First-principles data

At the rev-vdW-DF2 level, Ag_Pt defect in a free-standing 1T-PtSe2 monolayer (remark: a lower bound, as the guest's own compounds aren't counted; not checked against measurements) shows a formation energy in charge state 0, Pt-rich conditions, with Ag in equilibrium with fcc Ag of 2.19 eV and a formation energy in charge state 0, Se-rich conditions, with Ag in equilibrium with fcc Ag of 1.31 eV.
According to HSE06 hybrid DFT, Y_Mo with an adjacent S vacancy in freestanding single-layer 2H-MoS2 (remark: a lower bound, as the guest's own compounds aren't counted; not checked against measurements) has a formation energy of the neutral defect (Mo-rich, Y from hcp Y) of 1.99 eV and a formation energy of the neutral defect (S-rich, Y from hcp Y) of 0.53 eV.
At the HSE06 hybrid DFT level, C substituting for Te in free-standing monolayer 2H-MoTe2 (remark: a lower bound, as the guest's own compounds aren't counted; not checked against measurements) shows a neutral formation energy, Mo-rich, with C from graphite of 2.18 eV and a neutral formation energy, Te-rich, with C from graphite of 2.68 eV.
According to r²SCAN+rVV10, Sb on Sn's site beside a vacancy of S in free-standing monolayer 1T-SnS2 (remark: a lower bound, as the guest's own compounds aren't counted; not checked against measurements) has a formation enthalpy of the neutral defect in the Sn-rich limit, with the Sb chemical potential set by solid Sb of 1.89 eV and a formation enthalpy of the neutral defect in the S-rich limit, with the Sb chemical potential set by solid Sb of 1.20 eV.
According to HSE06 hybrid DFT, N on Sb's site in free-standing monolayer antimonene (buckled honeycomb) (remark: not checked against measurements) has a neutral-state formation energy with gaseous N2 and solid antimony as the reference phases of 2.22 eV and a formation energy when neutral (with Sb from the monolayer itself and the rest from the elements) of 2.28 eV.
At the r²SCAN+rVV10 level, S adatom on free-standing monolayer h-BN (remark: not checked against measurements) shows a neutral-defect formation energy with μ_S from α-S of 2.30 eV.
According to rev-vdW-DF2, Mn substituting for S in free-standing monolayer 2H-WS2 (remark: not checked against measurements) has a formation energy when neutral (from α-Mn and α-S) of 3.75 eV.
According to r²SCAN+rVV10, Cl replacing one S atom in an isolated Janus MoSSe monolayer of 2H type (remark: not checked against measurements) has an E_f (q = 0) relative to Cl2 gas and α-S of 0.92 eV.
At the HSE06 hybrid DFT level, the V_W–Vac_Se defect complex in free-standing monolayer 2H-WSe2 (remark: a hybrid suits the metal reservoir poorly; a lower bound, as the guest's own compounds aren't counted; not checked against measurements) shows a defect formation energy in the neutral charge state, W-rich limit, bulk bcc V as the V reservoir of 1.63 eV and a defect formation energy in the neutral charge state, Se-rich limit, bulk bcc V as the V reservoir of 0.66 eV.
At the HSE06 hybrid DFT level, O_Sn in free-standing monolayer SnO (remark: the same atoms are lower as another defect; depends on the cell's size; not checked against measurements) shows an E_f (q = 0) relative to O2 gas and α-Sn of 3.37 eV, an energy of formation when neutral, tin-rich environment of 5.72 eV and an energy of formation when neutral, oxygen-rich environment of 1.02 eV.
At the HSE06 hybrid DFT level, Zr interstitial within a freestanding 1T-ZrSe2 monolayer (remark: depends on the cell's size; the same atoms are lower as another defect; not checked against measurements) shows a formation energy of the neutral defect relative to hcp Zr of 1.04 eV, an energy of formation when neutral, zirconium-rich environment of 1.04 eV and an energy of formation when neutral, selenium-rich environment of 5.74 eV.
At the r²SCAN+rVV10 level, 1T-HfS2 (monolayer, free-standing), defect: Ti adatom (remark: not checked against measurements) shows a formation energy of the neutral defect relative to hcp Ti of 0.68 eV.